Calculated properties

We ran PW91 on CoAgZn2 in P4/mmm (-1% biaxial strain in the (001) plane) and found that its mean Fermi velocity is 4.432 10⁵ m/s. We ran PBEsol on half-Heusler ErNiSb in F-43m (-2.25% biaxial strain in the (001) plane, other dimensions held) and found that its mean Fermi velocity is 0.508 10⁵ m/s, its spin polarisation near the Fermi level is -92.90 %, its largest spin moment on one atom is 2.644 μB and its mean in-plane stress, positive in tension is -5.865 GPa. When HfRuN2 in P3m1 (on the lattice of HfNbN2) is calculated with r²SCAN+rVV10, the mean Fermi velocity is 2.232 10⁵ m/s. When GeTiN2 in R-3m (at 15 GPa) is calculated with PBE, the mean Fermi velocity is 3.144 10⁵ m/s.